Computed values

At the level of a mean-field microkinetic model on r²SCAN+rVV10//rev-vdW-DF2 (worse than guessing on published processes), the three-pulse Pt(CH₃)₂(cod) then HI then H₂ thermal ALD route to Pt on Pt(111) (doses: 10 Pa for 2 s then 100 Pa for 10 s then 100 Pa for 10 s, with 5 s purges, cod: 1,5-cyclooctadiene) (remark: this model missed its lab check; the precursor already loosens a ligand as it lands; the model has no sink for the precursor's carbon, so any that stays limits growth; no growth of Pt; that may be false, as this functional puts deposition too far uphill) shows a net Pt growth per cycle (100 °C) of 0.00 atoms/nm².